Si(111) with one H bonded to every outermost Si atom, etch step (*Si)SiH2(OH) + HF(g) → *SiH + SiH2F(OH)(g) (HF breaking the last Si-Si back bond), surface unit cell of 1.15 nm²
functional: transition-state theory on ωB97M-V//r²SCAN+rVV10 with a CCSD(T) cluster correction
remark: r2SCAN+rVV10 missed its lab check on barriers
log10 of the rate of crossing the barrier in s⁻¹ (from the gas at 1 Torr, per free site, 25 °C): -20.8
log10 of the rate of crossing the barrier in s⁻¹ (from the gas at 1 Torr, per free site, 250 °C): -10.8
log10 of the rate of crossing the barrier in s⁻¹ (from the gas at 1 Torr, per free site, 600 °C): -5.4
log10 of the rate constant of crossing the barrier in s⁻¹ (from the adsorbed state, 25 °C): -16.8
log10 of the rate constant of crossing the barrier in s⁻¹ (from the adsorbed state, 250 °C): -4.5
log10 of the rate constant of crossing the barrier in s⁻¹ (from the adsorbed state, 600 °C): 2.1

OH-terminated α-cristobalite SiO$_{2}$(101), 4.9 single SiOH/nm², reaction O-SiH2(NHtBu)* + NH3 → O-SiH2(NH2)* + tBuNH2 (co-reactant's ligand exchange; following O-H* + SiH2(NHtBu)2 → O-SiH2(NHtBu)* + tBuNH2; the grafted Si is bonded to one O of the surface), surface cell area 1.63 nm²
functional: transition-state theory on rev-vdW-DF2//r²SCAN+rVV10
remark: r2SCAN+rVV10 missed its lab check on barriers; a higher saddle may lie on the way; a lower path may exist; the products lie above the transition state
log10 of the rate of crossing the barrier in s⁻¹ (from the gas at 1 Torr, per free site, 100 °C): -2.4
log10 of the rate of crossing the barrier in s⁻¹ (from the gas at 1 Torr, per free site, 200 °C): -1.6
log10 of the rate of crossing the barrier in s⁻¹ (from the gas at 1 Torr, per free site, 300 °C): -1.2
log10 of the rate of crossing the barrier in s⁻¹ (from the gas at 1 Torr, per free site, 400 °C): -0.8
log10 of the rate constant of crossing the barrier in s⁻¹ (from the adsorbed state, 100 °C): 0.4
log10 of the rate constant of crossing the barrier in s⁻¹ (from the adsorbed state, 200 °C): 2.7